* Σ33 (225)[1-10] symmetric tilt grain boundary in CsCl-type NiAl: DFT (r2SCAN) (remark: a lower structure may exist; may depend on the cell's size) d_min(Al-Al) 2.62 Å, minimum Al-Ni distance 2.29 Å, d_min(Ni-Ni) 2.42 Å